Calculated properties

boron-doped wurtzite Al₀.₇₅Sc₀.₂₅N (2.08% of cation sites), stress-free, one quasi-random Al35Sc12BN48 cell, uniform polarization reversal through the layered hexagonal structure by r²SCAN+rVV10 (remark: not checked against measurements) -> switching barrier E_b 119.5 meV per formula unit, energy difference between the reversed and initial states at fixed dopant positions 0.9 meV per formula unit
Pca2₁ HfO₂, (111) film at -1% biaxial strain, lowest unconstrained path found for polarization reversal in 32 formula units by PBEsol (remark: not checked against measurements) -> switching barrier E_b 38.9 meV per formula unit